DFT results

WC predicts that AlB₂PAs₂(100) surface in Imm2 (film 5.3 angstroms in thickness) (remark: doubtful: it includes the strain energy of another functional's geometry) has a specific surface energy of 1.17 J/m2.
DFT-r2SCAN predicts that PdCrO₄(010) surface in Cmmm (film 9.5 angstroms in thickness) has a specific surface energy of 1.13 J/m2.
HISS predicts that the (100) surface of Ba5SSe4 in Immm (6.9 Å film) (remark: doubtful: it includes the strain energy of another functional's geometry) has a specific surface energy of 0.74 J/m2.
DFT-HSE06 gives W₂CoPt(100) surface in I4/mmm (film 5.6 angstroms in thickness) (remark: doubtful: it includes the strain energy of another functional's geometry) a specific surface energy of 3.62 J/m2.
PET-OMat-S (machine-learned potential) gives YCuP(112̄0) surface in P6̄m2 (film 5.8 angstroms in thickness) a specific surface energy of 1.45 J/m2.
DFT-HSE06 gives Pd₅In₂Ge(100) surface in Pbam (film 5.6 angstroms in thickness) (remark: doubtful: it includes the strain energy of another functional's geometry) a specific surface energy of 1.06 J/m2.
r2SCAN+rVV10 gives Y₂NiN₂(110) surface in I4/mmm (film 9.7 angstroms in thickness) a specific surface energy of 1.40 J/m2.
DFT (LDA) gives Mg₂Ti₄CN(112̄0) surface in P3̄m1 (film 7.6 angstroms in thickness) (remark: doubtful: it includes the strain energy of another functional's geometry) a specific surface energy of 2.23 J/m2.